Computed values

Q: What does rVV10 give for tellurium-site antimony (site 1 of 4) in VTe₂ (P6̄m2) (12.5% Sb-doped)?
A: The DOS within ~0.4 eV of EF is 0.687 states/eV per atom, the electron spin polarization in an energy window around EF is -7.73 %, the total magnetic moment per cell is 4.183 Bohr magnetons and the maximum local spin moment is 1.383 Bohr magnetons.

Task: estimate the vdW-DF3-opt2 result for the (110) surface of Hf2Mo2C3 (C2/m) (9.0 Å film).
Answer: DOS within ~0.2 eV of EF 0.500 states/eV per atom

Q: What does SOGGA give for ZrPd₃(100) (I4/mmm) (film 5.9 angstroms in thickness)?
A: The work function Φ is 4.26 eV.

Q: What does PBEsol+DMFT give for Zr₂TiVN₄(112̄0) (R3m) (film 4.6 angstroms in thickness)?
A: The calculated band gap is 0.00 eV.

Q: What does GGA-PBEsol give for MnRuCoGa(110) (F4̄3m) (film 8.2 angstroms in thickness)?
A: The work function Φ is 4.75 eV.

Q: What does r²SCAN give for titanium-site zirconium (site 1 of 3) in HfTi₅N₅ (C2/m) (10% Zr-doped)?
A: The DOS within ~0.4 eV of EF is 0.454 states/eV per atom.

Task: estimate the r²SCAN+D3(BJ) result for a neutral indium monovacancy in K₂NaInSb₂ (Cmce) (supercell size: 24 atoms).
Answer: total magnetic moment per cell 3 Bohr magnetons and maximum local spin moment 0.340 Bohr magnetons

Q: What does SOGGA11 give for Ti₆Ga₂C (P6̄2m)?
A: The DOS within ~0.4 eV of EF is 0.893 states/eV per atom.

Task: estimate the optPBE-vdW result for the (100) surface of Sc5Fe (C2/m) (20.4 Å film).
Answer: work function Φ 3.28 eV

Q: What does vdW-DF2 give for molybdenum-site iridium (site 1 of 2) in β′-MoO₃ (P2₁/c) (sublattice concentration 1/8) (remark: doubtful: the moment doesn't fit the electron count, so bands are partly filled on this k-mesh)?
A: The total magnetic moment per cell is 2.778 Bohr magnetons and the maximum local spin moment is 1.093 Bohr magnetons.

Task: estimate the GGA-PBEsol result for CoCu₇ (P2₁/m).
Answer: longitudinal sound velocity vl (polycrystalline) 5.245 km/s, vt (polycrystal) 2.563 km/s and Debye temperature (elastic) 383.1 K

Task: estimate the HSE result for a neutral Ta vacancy (site 1 of 3) in TiTa3Mo4 (P4/mmm) (32-atom cell).
Answer: DOS within ~0.4 eV of EF 0.749 states/eV per atom

Task: estimate the r²SCAN+rVV10 result for a neutral tellurium monovacancy (next to 3 Ge) in Ge₂Bi₂S₂Te₃ (R3m) (36-atom supercell, referenced to the pure elements).
Answer: E_f 2.59 eV

Task: estimate the r²SCAN result for MgGaNO(100) (Pca2₁) (film 5.6 angstroms in thickness).
Answer: calculated band gap 2.16 eV

Q: What does r²SCAN give for a neutral cobalt monovacancy (site 1 of 2) in Ti₅Co₄Pd (P4/mmm) (supercell size: 40 atoms) (remark: doubtful)?
A: The DOS within ~0.4 eV of EF is 0.776 states/eV per atom and the total magnetic moment per cell is 12.11 Bohr magnetons.

Task: estimate the PET-MAD-S 1.6 (machine-learned potential) result for K₂Se₅(110) (C2/m) (film 12.3 angstroms in thickness).
Answer: surface energy 0.16 J/m^2